Simulation summary

optB86b-vdW predicts that Ni substituting for Al (8-fold site) in Pd5Al3 (Pbam) (1 in 12) has a N(E) within ~0.4 eV of E$_{F}$ of 0.298 states/eV per atom.

HSE03 predicts that a neutral C vacancy (site 2 of 2) in orthorhombic Ge$_{3}$C$_{2}$ (Imm2, no. 44) (30-atom supercell) has a N(E) within ~0.4 eV of E$_{F}$ of 0.116 states/eV per atom.

r²SCAN predicts that neutral Li in an interstitial position in cubic CuMnFe$_{4}$O$_{8}$ (F$\bar{4}$3m, no. 216) (28-atom supercell) has a N(E) within ~0.4 eV of E$_{F}$ of 0.412 states/eV per atom, a degree of spin polarisation around E$_{F}$ of 36.97 %, a total spin moment per cell of 48.6 μ_B and a maximum spin magnetic moment on a single atom of 4.108 μ_B.

r²SCAN gives monoclinic Ti$_{6}$AsPO (Cm, no. 8) a N(E) within ~0.4 eV of E$_{F}$ of 0.639 states/eV per atom and a mixing energy relative to Ti$_{6}$As$_{2}$O and Ti$_{6}$P$_{2}$O in the C2/m structure of 1.159 meV/atom.

SCAN+rVV10 predicts that a neutral Ta vacancy (16-fold site) in Ta6Ru7 (R-3m) (52-atom cell) has a N(E) within ~0.4 eV of E$_{F}$ of 1.048 states/eV per atom.

HLE17 gives TiPt6Ga (P4/mmm) a N(E) within ~0.4 eV of E$_{F}$ of 0.524 states/eV per atom.

r²SCAN gives orthorhombic Mg$_{4}$TiIn (Amm2, no. 38) a N(E) within ~0.4 eV of E$_{F}$ of 0.594 states/eV per atom, a degree of spin polarisation around E$_{F}$ of 11.95 %, a maximum spin magnetic moment on a single atom of 1.436 μ_B and a mixing energy relative to Ti$_{5}$In and Mg$_{5}$In in the Amm2 structure of 89.11 meV/atom.

HSE06+D3(BJ) gives a neutral Se vacancy (site 1 of 5) in trigonal Zr$_{4}$SnSe$_{5}$Te$_{5}$ (P3m1, no. 156) (45-atom supercell) a N(E) within ~0.4 eV of E$_{F}$ of 0.263 states/eV per atom.

SCAN+rVV10 gives trigonal Hf$_{2}$TaS$_{5}$Te (P3m1, no. 156) a N(E) within ~0.4 eV of E$_{F}$ of 0.323 states/eV per atom.

vdW-DF2 predicts that a substitutional Se impurity at the O site (site 2 of 5) in orthorhombic Y$_{3}$WO$_{7}$ (C222$_{1}$, no. 20) (site fraction 1/28) has a N(E) within ~0.4 eV of E$_{F}$ of 0.071 states/eV per atom.

mTASK gives monoclinic Nb$_{6}$Mo$_{5}$Ge (C2/m, no. 12) a N(E) within ~0.4 eV of E$_{F}$ of 0.542 states/eV per atom.

HSE predicts that tetragonal Sr$_{2}$Pt$_{4}$GaAl$_{3}$ (P$\bar{4}$m2, no. 115) has a N(E) within ~0.4 eV of E$_{F}$ of 0.377 states/eV per atom.

r2SCAN+SOC predicts that a substitutional Ga impurity at the B site (site 4 of 4) in orthorhombic TiNb$_{3}$B$_{4}$ (Pmm2, no. 25) (site fraction 1/16) has a N(E) within ~0.4 eV of E$_{F}$ of 0.287 states/eV per atom.

GAM gives a neutral Zr-on-Hf antisite defect (site 1 of 2) in monoclinic Hf$_{2}$ZrTaS$_{8}$ (P2/m, no. 10) (24-atom supercell) a N(E) within ~0.4 eV of E$_{F}$ of 0.304 states/eV per atom.

r²SCAN predicts that a neutral As-on-Zn antisite defect in monoclinic LaZnHfAs$_{3}$ (P2$_{1}$/m, no. 11) (24-atom supercell) has a N(E) within ~0.4 eV of E$_{F}$ of 0.205 states/eV per atom.

LDA predicts that IrRuRh3Pt2 (Cm) has a N(E) within ~0.4 eV of E$_{F}$ of 1.292 states/eV per atom.

TM gives a substitutional P impurity at the Ge site (next to 1 Ge, 1 Si and 2 Sn) in monoclinic Sn$_{2}$SiGe$_{2}$ (Cm, no. 8) (P doping level: 6.25%) a N(E) within ~0.4 eV of E$_{F}$ of 0.176 states/eV per atom.

r²SCAN predicts that a neutral Zr self-interstitial in orthorhombic ZrNiSi (Imm2, no. 44) (24-atom supercell) has a N(E) within ~0.4 eV of E$_{F}$ of 0.500 states/eV per atom.

GGA-PBEsol predicts that a substitutional Sn impurity at the Bi site (site 2 of 2) in triclinic BaBiO$_{3}$ (P$\bar{1}$, no. 2) (site fraction 1/6) has a N(E) within ~0.4 eV of E$_{F}$ of 0.121 states/eV per atom.

r2SCAN+SOC gives Pb substituting for Ca in CaCuBN (P4/nmm) (1 in 8) a N(E) within ~0.4 eV of E$_{F}$ of 0.252 states/eV per atom.

r2SCAN+rVV10 gives a sheet of MnCoNiSe3 (remark: doubtful) a N(E) within ~0.4 eV of E$_{F}$ of 0.577 states/eV per atom, a degree of spin polarisation around E$_{F}$ of 32.36 % and a maximum spin magnetic moment on a single atom of 3.837 μ_B.

r2SCAN+SOC gives a substitutional Nb impurity at the Ti site in tetragonal Ti$_{4}$O$_{5}$ (I4/m, no. 87) (site fraction 1/16) a N(E) within ~0.4 eV of E$_{F}$ of 0.435 states/eV per atom.

LDA gives Li substituting for Al in θ-Al2Cu (I4/mcm) (25% Li) a N(E) within ~0.4 eV of E$_{F}$ of 0.287 states/eV per atom.

r²SCAN gives hexagonal CaPt$_{3}$B (P$\bar{6}$m2, no. 187) a N(E) within ~0.4 eV of E$_{F}$ of 0.200 states/eV per atom.

r²SCAN predicts that a substitutional vanadium impurity at the Mn site (site 3 of 3) in tetragonal La$_{2}$Mn$_{3}$RhP$_{4}$ (P$\bar{4}$m2, no. 115) (site fraction 1/9) has a N(E) within ~0.4 eV of E$_{F}$ of 0.784 states/eV per atom.

BEEF-vdW predicts that a substitutional Mn impurity at the Co site (next to 4 B, 2 Co and 9 Ni) in orthorhombic FeCo$_{4}$Ni$_{3}$B$_{4}$ (Amm2, no. 38) (site fraction 1/12) (remark: doubtful) has a N(E) within ~0.4 eV of E$_{F}$ of 0.844 states/eV per atom, a degree of spin polarisation around E$_{F}$ of -24.85 %, a total spin moment per cell of 17.51 μ_B and a maximum spin magnetic moment on a single atom of 2.720 μ_B.

GGA-PBEsol gives a substitutional B impurity at the Al site in NiAs-type AlAs (site fraction 1/18) a N(E) within ~0.4 eV of E$_{F}$ of 0.235 states/eV per atom.

HISS gives a substitutional Zn impurity at the Ir site in rhombohedral MnFeIrAl (R3m, no. 160) (site fraction 1/8) a N(E) within ~0.4 eV of E$_{F}$ of 0.280 states/eV per atom, a degree of spin polarisation around E$_{F}$ of -3.21 %, a total spin moment per cell of 18.4 μ_B and a maximum spin magnetic moment on a single atom of 4.206 μ_B.

GGA-PBEsol gives a neutral Li-on-Ru antisite in LiSr2RuO6 (Fm-3m) (40-atom cell) a N(E) within ~0.4 eV of E$_{F}$ of 0.628 states/eV per atom.

GGA-PBEsol predicts that a substitutional Zr impurity at the Sc site in rhombohedral Sc$_{3}$VO$_{6}$ (R$\bar{3}$, no. 148) (Zr doping level: 16.7%) has a N(E) within ~0.4 eV of E$_{F}$ of 0.337 states/eV per atom, a degree of spin polarisation around E$_{F}$ of 99.65 %, a total spin moment per cell of 5 μ_B and a maximum spin magnetic moment on a single atom of 1.894 μ_B.

LDA predicts that AuBe5-type UPt$_{5}$ has a N(E) within ~0.4 eV of E$_{F}$ of 1.366 states/eV per atom, a degree of spin polarisation around E$_{F}$ of 36.68 % and a maximum spin magnetic moment on a single atom of 0.594 μ_B.

r²SCAN predicts that a neutral Al vacancy (next to 3 Co and 3 Cu) in trigonal Hf$_{2}$CoCu$_{3}$Al$_{2}$ (P3m1, no. 156) (32-atom supercell) has a N(E) within ~0.4 eV of E$_{F}$ of 0.524 states/eV per atom.